Computed values

[GGA-PBEsol] RuTa₅W₄ in P4/mmm, (110) slab, slab thickness = 6.8 Å: surface energy σ = 3.22 J m-2
[r2SCAN meta-GGA] HfSb2 in I4/mcm, (101) surface, 6.8 Å film: surface energy σ = 0.79 J m-2
[MACE-MPA-0 (machine-learned potential)] Cu2Ge3O8 in C2/m, (100) surface, 14.4 Å film (remark: not the ground state): surface energy σ = 0.42 J m-2
[PET-OMat-S (machine-learned potential)] Pb2CdTe3 in P-3m1, (10-10) surface, 11.6 Å film: surface energy σ = 0.24 J m-2
[HSE03] HfN₄NbZr₂ in P4/mmm, (110) slab, slab thickness = 6.7 Å (remark: doubtful: it includes the strain energy of another functional's geometry): surface energy σ = 1.51 J m-2
[r2SCAN meta-GGA] WVO4 in Pmn21, (100) surface, 7.0 Å film: surface energy σ = 1.57 J m-2
[rVV10] Zr2AuAl2 in P4/mbm, (100) surface, 19.7 Å film (remark: doubtful: it includes the strain energy of another functional's geometry): surface energy σ = 1.88 J m-2
[r2SCAN+SOC] LaPtGe3 in I4mm, (100) surface, 6.7 Å film: surface energy σ = 0.85 J m-2
[GGA-PBEsol] CoGe₂Ti₂ in P4/mbm, (100) slab, slab thickness = 6.1 Å: surface energy σ = 1.89 J m-2
[PET-OMat-S (machine-learned potential)] Br₆Na₃V in C2, (100) slab, slab thickness = 10.1 Å (remark: doubtful: the cells may differ in a second way, such as a distortion that only some of them made, so their differences needn't come from the stated change): surface energy σ = 0.09 J m-2
[optPBE-vdW] UTcC2 in Pnma, (001) surface, 5.5 Å film (remark: doubtful: it includes the strain energy of another functional's geometry): surface energy σ = 2.80 J m-2
[PET-OMat-S (machine-learned potential)] AuCl₄K₅ in C2/m, (010) slab, slab thickness = 4.4 Å: surface energy σ = 0.19 J m-2
[DFT-LDA] Ga₂MgY₂ in P4/mbm, (100) slab, slab thickness = 11.0 Å (remark: doubtful: it includes the strain energy of another functional's geometry): surface energy σ = 1.50 J m-2
[HSE06 hybrid DFT] AgAl₄Ge₂La in R3̄m, (101̄0) slab, slab thickness = 4.9 Å (remark: doubtful: it includes the strain energy of another functional's geometry): surface energy σ = 1.10 J m-2
[HSE06 hybrid DFT] Fe₅Ir in Cmmm, (100) slab, slab thickness = 4.0 Å (remark: doubtful: it includes the strain energy of another functional's geometry): surface energy σ = 2.28 J m-2
[GGA-PBEsol] C₃TaVW in P3m1, (112̄0) slab, slab thickness = 7.6 Å: surface energy σ = 3.20 J m-2